Simulation summary

We ran HSE06 hybrid DFT on ZrTi4Se8 (R-3m) and found that its maximum absolute site-projected moment within Ti spheres is 0.72 μ_B.